Calculated properties

formula & space group & method & highest zone-centre vibration of the computed cell [cm⁻¹] \\
\hline
Na₂MoCl₄F₂ & #12 & PET-OMat-S (machine-learned potential) & 487.9 \\
BaCaMgMoO₆ & #216 & DFT-PBEsol & 818.5 \\